Computed values

Calculations on Na2ThF6 (P-62m) with HSE06 hybrid DFT yield a theoretical minimum vertical gap between the valence and conduction bands of 9.10 eV, a crystallographic density Dx of 5.43 g/cm³ and an energy above the convex hull of competing phases of -23 meV per atom. With HSE06 hybrid DFT, we obtain for Cs2F6InTl (Fm-3m, #225) a theoretical electronic band gap of 5.23 eV. With HISS, we obtain for AsBaBiZn2 (Pnma, #62) a band gap calculated with HISS of 0.38 eV and a theoretical HISS minimum direct gap minus fundamental gap of 0.00 eV. Calculations on Cs4Sn3I2Br10 (C2/m) with r2SCAN meta-GGA yield a crystallographic density Dx of 4.19 g/cm³, an energy above the convex hull of competing phases of 20 meV per atom and a cohesion energy of 2.82 eV per atom.